compound & symmetry & case & theory & remark & nominal tensile strain at the stress maximum [%] \\
\hline
ruthenium monosilicide & Pm$\bar{3}$m & in tension along [110], other stresses relaxed & RPBE & not checked against measurements; in r2SCAN an instability sets in before the peak & 25 \\
NbN & Fm-3m & in tension along [110], other stresses relaxed & DFT (r2SCAN) & not checked against measurements; in r2SCAN the structure is unstable, or nearly so, even before it's strained; earlier instabilities weren't tested & 6.6 \\
ZnO & P63mc & wurtzite structure, in tension along [0001], other stresses relaxed & DFT (PBEsol) & not checked against measurements & 16.5 \\
titanium mononitride & Fm$\bar{3}$m & in tension along [110], other stresses relaxed & DFT (PBEsol) & not checked against measurements; in r2SCAN an instability sets in before the peak & 35 \\
tungsten carbide & P$\bar{6}$m2 & WC-type structure, in tension along [2-1-10], other stresses relaxed & DFT (r2SCAN) & not checked against measurements & 25 \\
GaN & P63mc & wurtzite structure, in tension along [10-10], other stresses relaxed & DFT (PBEsol) & not checked against measurements & 18.8 \\
AlN & P63mc & wurtzite structure, in tension along [10-11], other stresses relaxed & DFT (PBEsol) & not checked against measurements & 21.2 \\
Ge & Fd-3m & in tension along [111], other stresses relaxed & RPBE & not checked against measurements & 17.5 \\
silicon dioxide & P3$_1$21 & α-quartz structure, in tension along [2-1-10], other stresses relaxed & DFT (PBEsol) & not checked against measurements; in r2SCAN an instability sets in before the peak; the crystal gives way abruptly & 35.6 \\
Al$_3$Ru$_2$ & I4/mmm & Os2Al3-type structure, in tension along [100], other stresses relaxed & DFT (r2SCAN) & not checked against measurements & 12.5 \\
tungsten disilicide & I4/mmm & C11b structure, in tension along [001], other stresses relaxed & DFT (PBEsol) & not checked against measurements; in r2SCAN an instability sets in before the peak & 17.5 \\
copper & Fm$\bar{3}$m & in tension along [110], other stresses relaxed & RPBE & not checked against measurements & 7.5 \\
gallium(III) oxide & C2/m & β-gallia-type structure, axes b < c < a, β = 104°, in tension along [001], other stresses relaxed & DFT (PBEsol) & not checked against measurements; the functionals may not fail in the same way & 7.1 \\
diplatinum silicide & I4/mmm & in tension along [110], other stresses relaxed & DFT (PBEsol) & not checked against measurements & 2.1 \\
Ta & Im-3m & in tension along [110], other stresses relaxed & DFT (r2SCAN) & not checked against measurements; in r2SCAN an instability sets in before the peak & 35 \\
molybdenum disilicide & I4/mmm & C11b structure, in tension along [110], other stresses relaxed & DFT (r2SCAN) & not checked against measurements; in r2SCAN an instability sets in before the peak & 22.5 \\
TaN & P-6m2 & WC-type structure, in tension along [10-11], other stresses relaxed & DFT (PBEsol) & not checked against measurements & 11.5 \\
nickel monoaluminide & Pm$\bar{3}$m & in tension along [111], other stresses relaxed & RPBE & not checked against measurements; in r2SCAN an instability sets in before the peak & 25 \\